When Si-terminated C49-TiSi<sub>2</sub>(021) with one Ti atom 1.3 Å below the surface replaced by Ni (axes a < c < b, Ni shifts off its nominal site) is calculated with BEEF-vdW on rescaled rev-vdW-DF2 geometries (remark: the same calculation in rev-vdW-DF2 missed its lab check on pure metals; the real surface would probably be partly covered by its own adatoms), the substitution energy (Ni taken from ferromagnetic solid Ni, Ti returned to solid Ti) is 1.84 eV and the segregation energy (from the like site 4.5 Å deep, negative if this site is favored) is -0.66 eV. When the NiSi(111) slab with one Zr atom substituted at the Si site 0.3 Å below its Ni/Si-terminated surface (c > a > b cell setting) is calculated with rev-vdW-DF2 (remark: this method missed its lab check on pure metals), the substitution energy (Zr taken from solid Zr, Si returned to solid Si) is -0.41 eV and the segregation energy (from the like site 4.9 Å deep, negative if this site is favored) is -1.04 eV. We ran rev-vdW-DF2 on the RhAl(110) slab with one Pd atom substituted at the Rh site 0.2 Å below its Al/Rh-terminated surface (remark: this method missed its lab check on pure metals) and found that its substitution energy (Pd taken from solid Pd, Rh returned to solid Rh) is -0.11 eV and its segregation energy (from the like site 4.3 Å deep, negative if this site is favored) is -0.66 eV. When one Ir atom replacing one Al atom 5.8 Å under the Al-terminated (100) face of RuAl is calculated with BEEF-vdW on rescaled rev-vdW-DF2 geometries (remark: the same calculation in rev-vdW-DF2 missed its lab check on pure metals), the substitution energy (Ir taken from solid Ir, Al returned to solid Al) is 2.20 eV. When substitutional Sb at the Si site 0.7 Å below the Si/Ti-terminated TiSi(210) surface (in the b < c < a setting) is calculated with r²SCAN+rVV10 on rescaled rev-vdW-DF2 geometries (remark: the same calculation in rev-vdW-DF2 missed its lab check on pure metals), the substitution energy (Sb taken from gaseous SbH3 minus 3/2 H2, Si returned to solid Si) is -0.79 eV and the segregation energy (from the like site 5.0 Å deep, negative if this site is favored) is -1.33 eV. When H in place of one Mo atom 4.6 Å below the Si-terminated hexagonal MoSi2(10-11) surface (H sits at the side of the vacancy, whose formation is included) is calculated with r²SCAN+rVV10 on rescaled rev-vdW-DF2 geometries (remark: the same calculation in rev-vdW-DF2 missed its lab check on pure metals), the substitution energy (H taken from gaseous ½ H2, Mo returned to solid Mo) is 3.72 eV. We ran rev-vdW-DF2 on Pd substituting for one Rh atom 2.2 Å beneath the stepped Rh(211) surface (remark: this method missed its lab check on pure metals) and found that its substitution energy (Pd taken from solid Pd, Rh returned to solid Rh) is 0.25 eV and its segregation energy (from the like site 4.5 Å deep, negative if this site is favored) is -0.04 eV. When one substitutional H in the first layer of Co(0001) in its ferromagnetic state (H off-centre in the vacancy, vacancy formation energy included) is calculated with rev-vdW-DF2 (remark: this method missed its lab check on pure metals; metastable, as the impurity lies lower away from the site), the substitution energy (H taken from gaseous ½ H2, Co returned to ferromagnetic solid Co) is 0.92 eV and the segregation energy (from the like site 4.0 Å deep, negative if this site is favored) is -0.92 eV. When P substituted for one Ti atom 0.2 Å below the TiN(100) surface (P moves off-site on relaxation) is calculated with rev-vdW-DF2 (remark: this method missed its lab check on pure metals), the substitution energy (P taken from gaseous PH3 minus 3/2 H2, Ti returned to solid Ti) is 3.68 eV and the segregation energy (from the like site 4.2 Å deep, negative if this site is favored) is -2.00 eV. When one As atom replacing one Si atom 5.6 Å under the Si-terminated (021) face of ZrSi<sub>2</sub> (b > a > c) is calculated with r²SCAN+rVV10 on rescaled rev-vdW-DF2 geometries (remark: the same calculation in rev-vdW-DF2 missed its lab check on pure metals), the substitution energy (As taken from gaseous AsH3 minus 3/2 H2, Si returned to solid Si) is -0.62 eV. When substitutional H at the Si site 2.6 Å below the Si/Ti-terminated Ti<sub>5</sub>Si<sub>3</sub>(0001) surface (H off-centre in the vacancy, vacancy formation energy included) is calculated with RPBE on rescaled rev-vdW-DF2 geometries (remark: the same calculation in rev-vdW-DF2 missed its lab check on pure metals), the substitution energy (H taken from gaseous ½ H2, Si returned to solid Si) is 2.65 eV and the segregation energy (from the like site 5.1 Å deep, negative if this site is favored) is -0.35 eV. We ran RPBE on rescaled rev-vdW-DF2 geometries on one H atom in Ru(10-11) (substitutional site, top surface layer) (H off-centre in the vacancy, vacancy formation energy included) (remark: the same calculation in rev-vdW-DF2 missed its lab check on pure metals) and found that its substitution energy (H taken from gaseous ½ H2, Ru returned to solid Ru) is 0.52 eV and its segregation energy (from the like site 4.4 Å deep, negative if this site is favored) is -1.97 eV.